DFT results

LAK with a full core hole on r2SCAN geometries run on amorphous InGaZnO_x (In/Ga/Zn molar ratio 2/1/3), O atom (neighbours Ga at 1.82 Å (which has 5 O), In at 2.09 Å (5 O), In at 2.17 Å (5 O)), non-defective cell, melt-quench realization 2, spectrum broadened by 1 eV, photon energies calibrated using the experimental ZnO peak (remark: not checked against measurements; a learned potential made the glass) finished: σ_peak (O K-edge absorption, 1st of 5 peaks) = 0.84 Mb, maximum cross-section σ_max of O K-edge absorption peak 2 of 5 = 0.77 Mb, σ_abs at the 3rd of 5 O K-edge peaks = 0.79 Mb, peak absorption cross section σ_peak at the oxygen K edge (4th peak out of 5) = 0.54 Mb, peak absorption cross section σ_peak at the oxygen K edge (5th peak out of 5) = 0.47 Mb
LAK with a full core hole on r2SCAN geometries run on a-GaZnO (Ga:Zn = 5:1), O atom (of a hydroxyl; neighbours Ga at 1.84 Å (which has 4 O), Ga at 1.95 Å (5 O); H at 0.977 Å; 0.98 Å from the defect) at interstitial H (charge +1; as a hydroxyl; nearest metals Ga at 2.4 Å, Ga at 2.4 Å, Ga at 2.8 Å, Zn at 2.9 Å and Ga at 3.0 Å), spectral broadening 1 eV, measured ZnO peak used as the energy calibration standard (remark: not checked against measurements; a learned potential made the glass) finished: σ_peak (O K-edge absorption, 1st of 2 peaks) = 1.41 Mb, maximum cross-section σ_max of O K-edge absorption peak 2 of 2 = 0.67 Mb
r2SCAN with half a core hole run on amorphous InGaZnO4 of low density (4.75 g/cm³), O atom (neighbours Ga at 1.81 Å (which has 3 O), Ga at 1.91 Å (4 O), In at 2.22 Å (5 O); 3.14 Å from the defect) at an O vacancy (charge +2; the missing O was bonded to 1 In and 1 Ga; nearest metals In at 2.4 Å, Ga at 2.5 Å, In at 3.0 Å, Ga at 3.3 Å and Zn at 3.3 Å), 1 eV broadening, energy scale calibrated to ZnO's measured peak (remark: not checked against measurements; a learned potential made the glass; includes a lasting rearrangement of the glass) finished: σ_peak (O K-edge absorption, 1st of 4 peaks) = 1.28 Mb, maximum cross-section σ_max of O K-edge absorption peak 2 of 4 = 0.84 Mb, σ_abs at the 3rd of 4 O K-edge peaks = 0.66 Mb, peak absorption cross section σ_peak at the oxygen K edge (4th peak out of 4) = 0.52 Mb
r2SCAN with a full core hole run on amorphous-phase In2O3, O atom (of a hydroxyl; neighbours In at 2.14 Å (which has 5 O), In at 2.27 Å (6 O), In at 2.42 Å (6 O); H at 1.015 Å; 1.02 Å from the defect) at interstitial H (charge +1; as a hydroxyl; nearest metals In at 2.5 Å, In at 2.6 Å, In at 2.7 Å, In at 2.8 Å and In at 2.9 Å), spectral broadening 1 eV, measured ZnO peak used as the energy calibration standard (remark: not checked against measurements; a learned potential made the glass) finished: σ_peak (O K-edge absorption, 1st of 2 peaks) = 0.94 Mb, maximum cross-section σ_max of O K-edge absorption peak 2 of 2 = 1.60 Mb
LAK with a full core hole on r2SCAN geometries run on a-InZnO (In:Zn = 1:1), O atom (of a hydroxyl; neighbours In at 2.08 Å (which has 5 O), In at 2.32 Å (6 O), In at 2.39 Å (6 O); H at 1.013 Å; 1.01 Å from the defect) at interstitial H (charge +1; as a hydroxyl; nearest metals Zn at 2.5 Å, In at 2.6 Å, In at 2.6 Å, In at 2.7 Å and In at 3.1 Å), spectral broadening 1 eV, measured ZnO peak used as the energy calibration standard (remark: not checked against measurements; a learned potential made the glass; includes a lasting rearrangement of the glass) finished: σ_peak (O K-edge absorption, 1st of 3 peaks) = 0.86 Mb, maximum cross-section σ_max of O K-edge absorption peak 2 of 3 = 1.11 Mb, σ_abs at the 3rd of 3 O K-edge peaks = 0.84 Mb
r2SCAN with a full core hole run on amorphous In-Zn oxide (In:Zn = 2:1), O atom (of a hydroxyl; neighbours Zn at 1.96 Å (which has 4 O), In at 2.30 Å (6 O), In at 2.30 Å (5 O); H at 0.975 Å; 0.98 Å from the defect) at interstitial H (charge +1; as a hydroxyl; nearest metals In at 2.6 Å, Zn at 2.6 Å, In at 2.7 Å, In at 2.7 Å and In at 3.0 Å), 1 eV broadening, energy scale calibrated to ZnO's measured peak (remark: not checked against measurements; a learned potential made the glass; includes a lasting rearrangement of the glass) finished: σ_peak (O K-edge absorption, 1st of 4 peaks) = 1.31 Mb, maximum cross-section σ_max of O K-edge absorption peak 2 of 4 = 0.76 Mb, σ_abs at the 3rd of 4 O K-edge peaks = 0.62 Mb, peak absorption cross section σ_peak at the oxygen K edge (4th peak out of 4) = 0.45 Mb
LAK with a full core hole on r2SCAN geometries run on amorphous InGaZnO_x (In/Ga/Zn molar ratio 2/1/1), O atom (neighbours Ga at 1.80 Å (which has 4 O), In at 2.05 Å (6 O), In at 2.16 Å (6 O); 2.2 Å from the defect) at an O vacancy (charge +2; the missing O was bonded to 1 In and 2 Ga; nearest metals Ga at 2.3 Å, In at 2.5 Å, Ga at 2.6 Å, In at 3.1 Å and In at 3.6 Å), spectral broadening 1 eV, measured ZnO peak used as the energy calibration standard (remark: not checked against measurements; a learned potential made the glass) finished: σ_peak (O K-edge absorption, 1st of 2 peaks) = 1.04 Mb, maximum cross-section σ_max of O K-edge absorption peak 2 of 2 = 0.36 Mb
r2SCAN with half a core hole run on amorphous Ga-Zn oxide (Ga:Zn = 2:1), O atom (neighbours Ga at 1.87 Å (which has 4 O), Ga at 1.89 Å (4 O), Ga at 2.15 Å (5 O)), defect-free, quenched sample 5, 1 eV broadening, energy scale calibrated to ZnO's measured peak (remark: not checked against measurements; a learned potential made the glass) finished: σ_peak (O K-edge absorption, 1st of 3 peaks) = 1.05 Mb, maximum cross-section σ_max of O K-edge absorption peak 2 of 3 = 1.26 Mb, σ_abs at the 3rd of 3 O K-edge peaks = 0.91 Mb
r2SCAN with a full core hole run on amorphous In-Ga oxide (In:Ga = 1:2), O atom (neighbours Ga at 2.04 Å (which has 5 O), In at 2.14 Å (5 O), In at 2.26 Å (6 O), In at 2.26 Å (5 O); 2.24 Å from the defect) at an O vacancy (charge +2; the missing O was bonded to 3 In and 1 Ga; nearest metals In at 2.3 Å, In at 2.3 Å, Ga at 2.5 Å, In at 2.9 Å and Ga at 3.6 Å), 1 eV broadening, energy scale calibrated to ZnO's measured peak (remark: not checked against measurements; a learned potential made the glass; includes a lasting rearrangement of the glass) finished: σ_peak (O K-edge absorption, 1st of 3 peaks) = 1.54 Mb, maximum cross-section σ_max of O K-edge absorption peak 2 of 3 = 0.62 Mb, σ_abs at the 3rd of 3 O K-edge peaks = 0.39 Mb
LAK with a full core hole on r2SCAN geometries run on amorphous InGaZnO_x (In/Ga/Zn molar ratio 2/3/1), O atom (neighbours Ga at 1.92 Å (which has 5 O), In at 2.13 Å (6 O), In at 2.19 Å (6 O), Zn at 2.36 Å (5 O)), defect-free melt-quenched model 5, after rearrangement to a lower-energy configuration, 1 eV broadening, energies calibrated against the measured peak of ZnO (remark: not checked against measurements; a learned potential made the glass) finished: σ_peak (O K-edge absorption, 1st of 4 peaks) = 1.09 Mb, maximum cross-section σ_max of O K-edge absorption peak 2 of 4 = 0.59 Mb, σ_abs at the 3rd of 4 O K-edge peaks = 0.58 Mb, peak absorption cross section σ_peak at the oxygen K edge (4th peak out of 4) = 0.41 Mb
r2SCAN with a full core hole run on amorphous InGaZnO_x (In/Ga/Zn molar ratio 1/1/2), O atom (neighbours Zn at 1.97 Å (which has 4 O), Zn at 1.97 Å (4 O), Ga at 2.00 Å (5 O), Zn at 2.08 Å (4 O); 2.56 Å from the defect) at an O vacancy (charge +2; the missing O was bonded to 4 Zn; nearest metals Zn at 1.9 Å, Zn at 2.2 Å, Zn at 2.4 Å, Zn at 2.7 Å and Zn at 2.9 Å), spectral broadening 1 eV, measured ZnO peak used as the energy calibration standard (remark: not checked against measurements; a learned potential made the glass) finished: σ_peak (O K-edge absorption, 1st of 2 peaks) = 0.92 Mb, maximum cross-section σ_max of O K-edge absorption peak 2 of 2 = 0.78 Mb
r2SCAN with a full core hole run on amorphous In-Ga-Zn oxide (In:Ga:Zn = 1:2:1), mean spectrum of 8 random O atoms, defect-free, quenched sample 8, 1 eV broadening, energy scale calibrated to ZnO's measured peak (remark: not checked against measurements; a learned potential made the glass) finished: O K-edge XAS cross section at the maximum of the sole peak = 1.04 Mb